Formula & Space group & Functional & Result \\
\hline
trigonal TiRh$_{2}$Sr$_{4}$O$_{9}$ & P321, No. 150 & r²SCAN & electron density of states mass 8.3 m_e; effective density of conduction states at 300 K 6e+20 per cm³; distance to the next conduction band 0.00 eV; hole mass 4.0 m_e; hole density of states mass 6.4 m_e; effective density of valence states at 300 K 4.1e+20 per cm³ \\
Ba2CrNbO6 & P63/mmc & r2SCAN+U & electron density of states mass 3.6 m_e; effective density of conduction states at 300 K 1.7e+20 per cm³; distance to the next conduction band of its spin 0.00 eV; hole mass 7.3 m_e; hole density of states mass 14 m_e; effective density of valence states at 300 K 1.3e+21 per cm³ \\
ReTlLiBr6 & P-31c & r2SCAN+rVV10 & electron density of states mass 6.0 m_e; effective density of conduction states at 300 K 3.7e+20 per cm³; distance to the next conduction band of its spin 0.00 eV; hole mass 2.9 m_e; hole density of states mass 3.1 m_e; effective density of valence states at 300 K 1.4e+20 per cm³ \\
rhombohedral Bi$_{2}$AgCs$_{5}$ & R$\bar{3}$m, No. 166 & r2SCAN+rVV10 & electron density of states mass 0.19 m_e; effective density of conduction states at 300 K 2.1e+18 per cm³; distance to the next conduction band 0.78 eV; hole mass 0.99 m_e; hole density of states mass 2.0 m_e; effective density of valence states at 300 K 7.4e+19 per cm³ \\
monoclinic C$_{6}$H$_{14}$O$_{5}$ & P2$_{1}$, No. 4 & r2SCAN+rVV10 & electron density of states mass 3.7 m_e; effective density of conduction states at 300 K 1.8e+20 per cm³; distance to the next conduction band 0.23 eV; hole mass 11 m_e; hole density of states mass 10 m_e; effective density of valence states at 300 K 8.4e+20 per cm³ \\
monoclinic Bi$_{2}$La$_{2}$O$_{7}$ & P2$_{1}$, No. 4 & r²SCAN & electron density of states mass 1.6 m_e; effective density of conduction states at 300 K 5.2e+19 per cm³; distance to the next conduction band 0.07 eV; hole mass 14 m_e; hole density of states mass 9.7 m_e; effective density of valence states at 300 K 7.6e+20 per cm³ \\
monoclinic VAmSi$_{2}$O$_{7}$ & C2, No. 5 & r2SCAN+U & electron density of states mass 7.2 m_e; effective density of conduction states at 300 K 4.9e+20 per cm³; distance to the next conduction band of its spin 0.52 eV; distance to the conduction bottom of the other spin 1.85 eV; hole mass 9.0 m_e; hole density of states mass 6.3 m_e \\
C9H7NO4 & P21 & r2SCAN+rVV10 & electron density of states mass 12 m_e; effective density of conduction states at 300 K 1e+21 per cm³; distance to the next conduction band 0.00 eV; hole mass 7.4 m_e; hole density of states mass 9.3 m_e; effective density of valence states at 300 K 7.2e+20 per cm³ \\
orthorhombic MgSr$_{3}$Br$_{8}$ & C222, No. 21 & r2SCAN+rVV10 & electron density of states mass 0.42 m_e; effective density of conduction states at 300 K 6.8e+18 per cm³; distance to the next conduction band 0.56 eV; hole mass 3.3 m_e; hole density of states mass 4.7 m_e; effective density of valence states at 300 K 2.6e+20 per cm³ \\
monoclinic V$_{2}$PuHgO$_{8}$ & C2/m, No. 12 & r²SCAN & electron density of states mass 16 m_e; effective density of conduction states at 300 K 1.6e+21 per cm³; distance to the next conduction band of its spin 0.25 eV; distance to the conduction bottom of the other spin 0.79 eV; hole mass 17 m_e; hole density of states mass 12 m_e \\
Br4 Cs2 F2 Ta1 & C2/m, monoclinic & r2SCAN+rVV10 & electron density of states mass 9.9 m_e; effective density of conduction states at 300 K 7.8e+20 per cm³; distance to the next conduction band of its spin 0.00 eV; hole mass 35 m_e; hole density of states mass 12 m_e; effective density of valence states at 300 K 1e+21 per cm³ \\
trigonal SnAlO$_{3}$ & P$\bar{3}$1m, No. 162 & r²SCAN & electron density of states mass 0.38 m_e; effective density of conduction states at 300 K 5.8e+18 per cm³; distance to the next conduction band 2.91 eV; hole mass 0.64 m_e; hole density of states mass 0.95 m_e; effective density of valence states at 300 K 2.3e+19 per cm³ \\